First-principles data

With r²SCAN, we obtain for LaPdAuAl2 (space group P4/nmm) a colour parameter L* of 78, a CIELAB a* (+ red, − green) of 1, a CIE b* of 4 and a colour coordinate C* (CIELAB) of 4.

With r²SCAN, we obtain for cubic CuCo₅S₈ (space group #216) a colour parameter L* of 71, a CIELAB a* (+ red, − green) of -2, a CIE b* of 1 and a colour coordinate C* (CIELAB) of 2.

With r²SCAN, we obtain for tetragonal CaZn₂GaAl (space group #119) a colour parameter L* of 81, a CIELAB a* (+ red, − green) of -4, a CIE b* of 5 and a colour coordinate C* (CIELAB) of 7.

With r²SCAN, we obtain for tetragonal Sr₂Ir₄ZnGe₃ (space group #115) a colour parameter L* of 79, a CIELAB a* (+ red, − green) of 0.00, a CIE b* of 1 and a colour coordinate C* (CIELAB) of 1.

With r²SCAN, we obtain for hexagonal LiHg₃ (space group #194) a colour parameter L* of 90, a CIELAB a* (+ red, − green) of -1, a CIE b* of 0.00 and a colour coordinate C* (CIELAB) of 1.

Calculations on Sc2Al (space group I4/mmm) with r²SCAN yield a colour parameter L* of 76, a CIELAB a* (+ red, − green) of 7, a CIE b* of 7 and a colour coordinate C* (CIELAB) of 10.

Calculations on Ca2LaGa6 (space group P6/mmm) with r²SCAN yield a colour parameter L* of 72, a CIELAB a* (+ red, − green) of 5, a CIE b* of 1 and a colour coordinate C* (CIELAB) of 5.

With r²SCAN, we obtain for orthorhombic ordered Hf₀.₅Zr₀.₅Sn₂ (space group #38) a colour parameter L* of 79, a CIELAB a* (+ red, − green) of 0.00, a CIE b* of -1 and a colour coordinate C* (CIELAB) of 1.

Calculations on LaY3B24 (space group Cmmm) with r²SCAN yield a colour parameter L* of 45, a CIELAB a* (+ red, − green) of -4, a CIE b* of -22 and a colour coordinate C* (CIELAB) of 22.

Calculations on tetragonal Ni₂PdCu (space group #123) with r²SCAN yield a colour parameter L* of 84, a CIELAB a* (+ red, − green) of 0.00, a CIE b* of 5 and a colour coordinate C* (CIELAB) of 5.

Calculations on orthorhombic BaCuSn₂ (space group #63) with r²SCAN yield a colour parameter L* of 75, a CIELAB a* (+ red, − green) of 0.00, a CIE b* of 4 and a colour coordinate C* (CIELAB) of 4.

With r²SCAN, we obtain for monoclinic LaY₅S₆ (space group #12) a colour parameter L* of 85, a CIELAB a* (+ red, − green) of 1, a CIE b* of 29 and a colour coordinate C* (CIELAB) of 29.